DFT (PBEsol) predicts that Ag2HgSiOTeSe2 (Cm) has a volume of 24 Å³ per atom.
DFT (PBEsol) predicts that neutral Li at an interstitial site (Li_i) in Cs3Na3As2 (R-3m) (32-atom cell, chemical potentials of the pure elements) has a defect formation energy of 0.1 eV.
hybrid DFT (HSE06) predicts that the Cu3O2F2(010) surface (P21/c) (6.0 Å thick film) has a computed energy gap of 2.9 eV.
MACE-MPA-0 (machine-learned potential) gives Cr5Ge3C (P63/mcm) a Hill shear modulus of 85.43 GPa, an E_VRH of 215.3 GPa, a C11 of 262.2 GPa, a C12 of 111.8 GPa, a C13 of 87.92 GPa and a C33 of 250.4 GPa.
DFT (r2SCAN) gives a Fe dopant on a Mn site (Fe_Mn) in NaMnO4 (sodium manganate(VII)) (P21/c) (1 out of 4) a total magnetization of the cell of 1 μ_B and a largest on-site spin moment of 0.681 μ_B.
DFT (PBEsol) gives the (110) surface of Ir2PdGa3 (P4/mmm) (4.1 Å film) a vacuum work function of 5.0 eV.
vdW-DF3-opt1 gives a Cl dopant on a Se site (Cl_Se) in ZrGeSeTe3 (Cmc21) (1 out of 6) a computed largest gap near EF of 0.373 eV and a computed electronic gap between occupied and empty levels of 0.000 eV.
r2SCAN+SOC predicts that a Ba dopant on a Sr site (Ba_Sr) in SrAgSi (P63/mmc) (1 out of 8) has an average DOS within approximately ±0.4 eV of the Fermi level of 0.671 states/eV per atom.
SevenNet-0 (machine-learned potential) gives a Rh dopant on a Zn site (Rh_Zn) in Cu2ZnSnS4 (copper zinc tin sulphide) (I-4) (1 out of 4) an energy of substitution of 1.0 eV.
AM05 gives the Mg3MoN4(001) surface (C2/m) (12.1 Å thick film) an electron affinity (EA) of 2.0 eV.
r2SCAN+D3(BJ)-ATM predicts that Mg3YSc3 (P63/m) has a volume of 25 Å³ per atom.
hybrid DFT (HSE06) gives the Cs2HgSnTe4(100) surface (I-42m) (13.5 Å thick film) an electron affinity (EA) of 3.7 eV.
rSCAN gives a freestanding sheet of Ga2SeS (R3m) (2-layer-thick film) (remark: doubtful) an electron affinity (EA) of 3.6 eV.
hybrid DFT (HSE06) gives Hf2Si (dihafnium silicide) (P-62m) an average DOS within approximately ±0.2 eV of the Fermi level of 0.291 states/eV per atom.
PET-OMat-S (machine-learned potential) gives a Cu dopant on an Au site (Cu_Au) in Ca3Pd8Au (R3m) (1 out of 4) an energy of substitution of 0.7 eV.
OFR2 predicts that LaYRhCu (F-43m) has an average DOS within approximately ±0.2 eV of the Fermi level of 0.662 states/eV per atom and a mean carrier speed at the Fermi energy of 5.307 10⁵ m/s.
hybrid DFT (HSE06) predicts that MgB2S4 (I4/m) has a computed direct band gap of 3.314 eV and a directional harmonic mean hole mass ⟨1/mh*⟩⁻¹ of 0.637 mₑ.
HSE12 gives a sheet of Ge4SeSTe2 (remark: doubtful) an IP of 4.4 eV.
rVV10 gives the neutral Al self-interstitial (Al_i) in InAlS3 (C2/m) (30-atom cell, chemical potentials of the pure elements) a defect formation energy of -1.2 eV.
PBEsol+SOC gives the TiTaO4(010) surface (P2/c) (5.6 Å thick film) a vacuum work function of 3.9 eV.
PET-OMat-S (machine-learned potential) predicts that the neutral K self-interstitial (K_i) in K2NaMnCl6 (I4/m) (30-atom cell, chemical potentials of the pure elements) has a defect formation energy of -1.8 eV.
hybrid DFT (HSE06) gives the Co2Ag3Cu(11-20) surface (P3m1) (8.1 Å thick film) a vacuum work function of 4.0 eV.
SCAN+rVV10 gives TaAu5 (C2/m) (remark: doubtful: it includes the strain energy of another functional's geometry) a formation energy of 0.0 eV per atom.
DFT (PBEsol) predicts that LaYSb (P4/nmm) has a volume of 30 Å³ per atom.